r2SCAN+rVV10 gives the reaction OMe* + H* → MeOH (ligand's removal by adsorbed hydrogen; following MeOH → OMe* + H*) on clean Rh(111) (surface supercell of 0.99 nm²) (remark: not checked against measurements; r2SCAN+rVV10's magnetism here may be an artefact) a ΔE to the non-interacting products (reaction energy) of 1.02 eV, a reaction energy to the adsorbed products, before desorption of 0.21 eV and an energy needed to release the adsorbed product into the gas phase of 0.81 eV.

r2SCAN+rVV10//rev-vdW-DF2 predicts that CH3C(CH)NCHCHNC(CH3)CH3(ads) → CH3C(CH)NCHCHNC(CH2)CH3(ads) + H(ads) on NiAl(110) with mixed Al/Ni termination (remark: not checked against measurements) has a ΔE_rxn (species adsorbed separately) of 0.07 eV.

r2SCAN+rVV10//rev-vdW-DF2 gives the reaction CH2NH2* → CHNH2* + H* on Al-terminated Al3Ti(110) (remark: not checked against measurements) a ΔE_rxn (species adsorbed separately) of 0.77 eV.

rev-vdW-DF2//r2SCAN+rVV10 gives the reaction Ru(EtCp)(dmpd) → C14H19Ru* + H* (by C-H scission; Ru(EtCp)(dmpd) = (2,4-dimethylpentadienyl)(ethylcyclopentadienyl)ruthenium) at a full inhibitor layer of bis(dimethylamino)dimethylsilane (bound by SiMe2(NMe2)2 → SiC6H17N2* + ½ H2; 1.9 per nm²) on clean Ru(0001) (supercell area of 1.57 nm²) (remark: not checked against measurements; the inhibitors move aside, over an unknown barrier) a reaction energy to the adsorbed products, relative to the separated reactants of -0.18 eV.

r2SCAN+rVV10 predicts that the reaction O-AlMe(OiPr)* + O → O-AlMe(OCMe2)* + OH (hydrogen abstraction by a radical; following O-H* + AlMe2(OiPr) → O-AlMe(OiPr)* + CH4; the grafted Al is bonded to one O and one OH of the surface) on hydroxylated (101) surface of α-cristobalite SiO2, 4.9 OH nm⁻², all single silanols (surface supercell of 1.63 nm²) (remark: not checked against measurements) has an energy of reaction between isolated reactants and isolated products of -0.56 eV.

HSE06-D3(BJ)//r2SCAN+rVV10 gives the reaction O-H* + MoOCl4 → O-MoOCl3* + HCl on amorphous Al2O3 with 7.2 OH per nm² (1.11 nm² cell) (remark: not checked against measurements; one patch of a glass that a learned potential made; the slab has a lower form) an annealed-surface reaction energy, separated reactants to separated products of -1.56 eV.

optB88-vdW//rev-vdW-DF2 gives the surface reaction Rh(CH3)(PF3)2* + H* ⟶ Rh(PF3)2* + CH4* on the Al/Rh-terminated RhAl(110) slab (remark: this method puts whole depositions too far uphill) a ΔE_rxn (species adsorbed separately) of -0.84 eV.

RPBE//rev-vdW-DF2 gives the surface step CHCHCHCHCHCC* + O* → CCHCHCHCHCC* + OH* on the (110) face of molybdenum (remark: not checked against measurements) a ΔE_rxn (species adsorbed separately) of 0.77 eV.

RPBE//r2SCAN+rVV10 gives the reaction H* + H* → H2(g) (recombinative desorption) at two neighbouring atoms of a step's edge (Si-H and Si-H) on Si(001)-(2×1)-H surface with SB steps (unrebonded) (surface supercell of 4.73 nm²) (remark: not checked against measurements; its electronic state is in doubt) a reaction energy to the adsorbed products, before desorption of 2.07 eV and an energy needed to release the adsorbed product into the gas phase of -0.03 eV.

optB88-vdW//rev-vdW-DF2 predicts that the reaction SiH2Cl* → SiHCl* + H* on Si-terminated IrSi(011) (axes b < a < c) (remark: not checked against measurements) has a ΔE_rxn (species adsorbed separately) of -0.22 eV.

rev-vdW-DF2 predicts that the reaction Ti(C2H4)I3* → TiI3* + C2H4* on Al-terminated γ-TiAl(110) (remark: this method puts whole depositions too far uphill) has a ΔE_rxn (species adsorbed separately) of 0.31 eV.

optB88-vdW//rev-vdW-DF2 gives CNH(ads) → CN(ads) + H(ads) on Ni-terminated δ-Ni2Si(100) (axes b < a < c) (remark: not checked against measurements) a ΔE_rxn (species adsorbed separately) of -0.13 eV.